crystal	symmetry	case	method	remark	result
ordered Cd0.25Zn0.75Te0.25S0.25Se0.5	Amm2	-	r2SCAN	-	electron band mass 0.13 m_0
MoTa4Ti	C2/m	uniaxially strained by +0.75% along [100]	AM05	-	electronic density of states near the Fermi level (within about 0.2 eV) 1.335 states/eV per atom
Zr4CN3	R-3m	+3% shear strain between [0001] and [1-100]	r2SCAN	-	average nearest-neighbor distance 2.285 Å; minimum distance from C to its nearest neighbors 2.293 Å; longest C–X distance (X = first-shell neighbor) 2.324 Å
Ba2CaSnS4	P2/m	-	PET-MAD-S 1.6 (machine-learned potential)	-	K0 49 GPa
ordered Sc0.75Al0.25N	Pm-3m	-	HSE12s	-	calculated minimum vertical band gap 1.611 eV
CuBSe2	C2/m	-	HSE06	-	calculated band-gap energy 0.0 eV
Zr3SiSe	Cmcm	+0.8% biaxial strain in the (001) plane	r2SCAN	without LO-TO splitting	maximum zone-center phonon frequency (no LO-TO splitting) 349 cm-1
Au2Nb	P6/mmm	pressure: 4 GPa	LDA	without LO-TO splitting	maximum zone-center phonon frequency (no LO-TO splitting) 198 cm-1